Computed values

formula  system  functional  remark  result
SiOCH model surface of methylated a-SiO2 (2.8 Si-CH3/nm², 1.4 OH/nm²)  reaction C3H9Si* + NH3 → C3H11NSi + H* at a full inhibitor layer of (dimethylamino)trimethylsilane (bound by SiMe3(NMe2) + H* → SiC3H9* + C2H7N; 0.7 per nm²), lateral cell area 1.45 nm², under 10 Pa of gas  transition-state theory on r2SCAN+rVV10  this method missed its lab check on layers' densities and losses; one patch of a glass that a learned potential made; the slab may have a lower form  E_a(from adsorbed state, 250 °C) in the Arrhenius rate law 1.40 eV; log10 of the frequency factor for reaction of the adsorbed molecule in s⁻¹ at 250 °C 9.8; log10[k(250 °C)/s⁻¹] for the adsorbed precursor state reacting -3.6; log10 of the backward rate constant (s⁻¹) at 250 °C 2.9; E_a,des of the gaseous product at 250 °C (Arrhenius) 0.76 eV; base-10 logarithm of the Arrhenius A factor for release of the gaseous product from the surface, in s⁻¹, at 250 °C 17.9
amorphous Al2O3 with 7.2 OH per 100 Å² of surface  reaction [C4H12NSi]* + Ru(tmm)(CO)3 → [C4H12NSi]Ru(tmm)(CO)2* + CO (Ru(tmm)(CO)3 = tricarbonyl(trimethylenemethane)ruthenium) at a full inhibitor layer of bis(dimethylamino)dimethylsilane (bound by SiMe2(NMe2)2 + H* → SiC4H12N* + C2H7N; 1.8 per nm²), lateral cell area 1.11 nm², under 10 Pa of gas  transition-state theory on ωB97M-V//r2SCAN+rVV10  not checked against measurements; an unconfirmed saddle; one patch of a glass that a learned potential made; the slab has a lower form; with estimated vibrations  E_a(from adsorbed state, 250 °C) in the Arrhenius rate law 1.90 eV; log10[k(250 °C)/s⁻¹] for the adsorbed precursor state reacting -6.3; log10 of the backward rate constant (s⁻¹) at 250 °C 4.3; lg of the reactive collision probability at the surface at 250 °C -19.2
amorphous TiO2 with 4.1 OH per 100 Å² of surface  reaction C3H9OSi* + H2 → C3H10OSi + H* at a full inhibitor layer of (dimethylamino)trimethylsilane (bound by SiMe3(NMe2) + H* → SiC3H9* + C2H7N; 3.4 per nm²), lateral cell area 1.46 nm², under 10 Pa of gas  transition-state theory on ωB97M-V//r2SCAN+rVV10  r2SCAN+rVV10 missed its lab check on layers' densities and losses; one patch of a glass that a learned potential made  E_a(from adsorbed state, 250 °C) in the Arrhenius rate law 1.78 eV; log10[k(250 °C)/s⁻¹] for the adsorbed precursor state reacting -6.3; log10 of the backward rate constant (s⁻¹) at 250 °C 11.7; lg of the reactive collision probability at the surface at 250 °C -19.4
clean TiN(100)  reaction Ru(tmm)(CO)3 → Ru(tmm)(CO)2* + CO* (Ru(tmm)(CO)3 = tricarbonyl(trimethylenemethane)ruthenium) at a full inhibitor layer of hexafluoroacetylacetone (enol) (bound by Hhfac → C5HO2F6* + ½ H2; 2.8 per nm²), lateral cell area 1.78 nm², under 10 Pa of gas  transition-state theory on r2SCAN+rVV10  not checked against measurements; from a constrained structure, not a true saddle; its electronic state is in doubt; with estimated vibrations  E_a(from adsorbed state, 250 °C) in the Arrhenius rate law 3.60 eV; log10 of the frequency factor for reaction of the adsorbed molecule in s⁻¹ at 250 °C 11.3; log10[k(250 °C)/s⁻¹] for the adsorbed precursor state reacting -23.4; lg of the reactive collision probability at the surface at 250 °C -37.6
clean (111) surface of copper  reaction HfCl4 → HfCl3* + Cl* at a full inhibitor layer of pyrrole (bound by pyrrole → C4H4N* + ½ H2; 4.0 per nm²), less one molecule per cell,, lateral cell area 1.48 nm², under 10 Pa of gas  transition-state theory on r2SCAN+rVV10  not checked against measurements; an unconfirmed saddle; the inhibitors move aside, over an unknown barrier; with estimated vibrations  E_a(from adsorbed state, 250 °C) in the Arrhenius rate law 1.13 eV; log10 of the frequency factor for reaction of the adsorbed molecule in s⁻¹ at 250 °C 13.1; log10[k(250 °C)/s⁻¹] for the adsorbed precursor state reacting 2.2; log10 of the backward rate constant (s⁻¹) at 250 °C 5.0; lg(r_f / s⁻¹) per site, reverse reaction excluded, T = 250 °C 2.2
amorphous HfO2 with 6.7 OH per nm²  reaction O-H* + WCl5 → O-WCl4* + HCl, 1.19 nm² cell, gas at 10 Pa  transition-state theory on optB88-vdW//r2SCAN+rVV10  r2SCAN+rVV10 missed its lab check on sticking probabilities; a higher saddle may lie on the way; includes a rearrangement of the surface; one patch of a glass that a learned potential made; other bonds change too; the saddle may be that of another motion; with estimated vibrations  E_a(from adsorbed state, 250 °C) in the Arrhenius rate law 0.75 eV; log10[k(250 °C)/s⁻¹] for the adsorbed precursor state reacting 4.7
clean (0001) surface of ruthenium  reaction Ru(EtCp)2 → C14H17Ru* + H* (by C-H scission; Ru(EtCp)2 = bis(ethylcyclopentadienyl)ruthenium) at a full inhibitor layer of 1,2,4-triazole (bound by triazole → C2H3N3*; 3.8 per nm²), less one molecule per cell,, lateral cell area 1.57 nm², under 10 Pa of gas  transition-state theory on optB88-vdW//r2SCAN+rVV10  not checked against measurements; with estimated vibrations  E_a(from adsorbed state, 250 °C) in the Arrhenius rate law 0.53 eV; log10[k(250 °C)/s⁻¹] for the adsorbed precursor state reacting 7.7; log10 of the backward rate constant (s⁻¹) at 250 °C 6.8; lg of the reactive collision probability at the surface at 250 °C -0.3
beta-Si3N4 (0001) with 6.0 OH and 6.0 NH groups per nm²  reaction O-H* + Ru(EtCp)2 → O-Ru(EtCp)* + EtCpH (Ru(EtCp)2 = bis(ethylcyclopentadienyl)ruthenium) at a full inhibitor layer of (dimethylamino)trimethylsilane (bound by SiMe3(NMe2) + H* → SiC3H9* + C2H7N; 2.0 per nm²), lateral cell area 1.50 nm², under 10 Pa of gas  transition-state theory on ωB97M-V//r2SCAN+rVV10  not checked against measurements; an unconfirmed saddle; the slab has a lower form; with estimated vibrations  E_a(from adsorbed state, 250 °C) in the Arrhenius rate law 3.58 eV; log10[k(250 °C)/s⁻¹] for the adsorbed precursor state reacting -21.4; log10 of the backward rate constant (s⁻¹) at 250 °C 10.3; lg of the reactive collision probability at the surface at 250 °C -33.6
clean (111) surface of platinum  reaction Hf(NMe2)4 → C8H23HfN4* + H* (by C-H scission; Hf(NMe2)4 = tetrakis(dimethylamido)hafnium) at a full inhibitor layer of bis(dimethylamino)dimethylsilane (bound by SiMe2(NMe2)2 → SiC6H17N2* + ½ H2; 1.2 per nm²), less one molecule per cell,, lateral cell area 1.67 nm², under 10 Pa of gas  transition-state theory on r2SCAN+rVV10  not checked against measurements; with estimated vibrations  E_a(from adsorbed state, 250 °C) in the Arrhenius rate law 0.98 eV; log10 of the frequency factor for reaction of the adsorbed molecule in s⁻¹ at 250 °C 13.1; log10[k(250 °C)/s⁻¹] for the adsorbed precursor state reacting 3.7; log10 of the backward rate constant (s⁻¹) at 250 °C 1.6; lg of the reactive collision probability at the surface at 250 °C 0.0
clean (110) surface of tungsten  reaction Mo(CO)6 → Mo(CO)5* + CO* at a full inhibitor layer of ethanethiol (bound by EtSH → C2H5S* + ½ H2; 6.1 per nm²), lateral cell area 1.48 nm², under 10 Pa of gas  transition-state theory on rev-vdW-DF2//r2SCAN+rVV10  not checked against measurements; the inhibitors move aside, over an unknown barrier; with estimated vibrations  E_a(from adsorbed state, 250 °C) in the Arrhenius rate law 2.62 eV; log10[k(250 °C)/s⁻¹] for the adsorbed precursor state reacting -15.2; log10 of the backward rate constant (s⁻¹) at 250 °C -8.2; lg of the reactive collision probability at the surface at 250 °C -30.3
amorphous Ta2O5 with 4.7 OH per nm²  reaction C4H9S* + H2O → BuSH + OH* at a full inhibitor layer of butanethiol (bound by BuSH + OH* → C4H9S* + H2O; 3.1 per nm²), 1.27 nm² cell, gas at 10 Pa  transition-state theory on ωB97M-V//r2SCAN+rVV10  r2SCAN+rVV10 missed its lab check on layers' densities and losses; one patch of a glass that a learned potential made; the slab has a lower form  E_a(from adsorbed state, 250 °C) in the Arrhenius rate law 0.60 eV; log10[k(250 °C)/s⁻¹] for the adsorbed precursor state reacting 7.2; log10 of the backward rate constant (s⁻¹) at 250 °C 7.2; E_a,des of the gaseous product at 250 °C (Arrhenius) 0.76 eV; log10 of the first-order rate constant for desorption of the gaseous product in s⁻¹ at 250 °C 10.9; lg of the reactive collision probability at the surface at 250 °C -1.8
amorphous Si2N2O substrate exposing 1.7 NH2, 3.4 OH and 3.4 NH sites per square nanometer  reaction O-H* + RuO4 → O-RuO3(OH)*, lateral cell area 1.18 nm², under 10 Pa of gas  transition-state theory on r2SCAN+rVV10  this method missed its lab check on sticking probabilities; an electron probably moves on adsorption; its edge-sharing tetrahedra may be unusually reactive; one patch of a glass that a learned potential made; the slab has a lower form  E_a(from adsorbed state, 250 °C) in the Arrhenius rate law 0.97 eV; log10 of the frequency factor for reaction of the adsorbed molecule in s⁻¹ at 250 °C 11.8; log10[k(250 °C)/s⁻¹] for the adsorbed precursor state reacting 2.5; lg(r_f / s⁻¹) per site, reverse reaction excluded, T = 250 °C -4.1